DFT results

Fe4B (P21/c); DFT-r2SCAN; ΔEf -0.1 eV atom⁻¹
Ba2ScOsO6 (Cmcm, no. 63); DFT-r2SCAN; calculated density 7.34 g/cm^3; cohesive energy (E_coh) 6.07 eV atom⁻¹
ordered Pd3Hg0.5Zn0.5 (P4/mmm, no. 123); DFT-r2SCAN; ΔEf -0.3 eV atom⁻¹
CsB2F7 (Fdd2); DFT-PBE; calculated density 2.18 g/cm^3; formation energy ΔEcp relative to the most competing phases 19 meV per atom; cohesive energy (E_coh) 5.07 eV atom⁻¹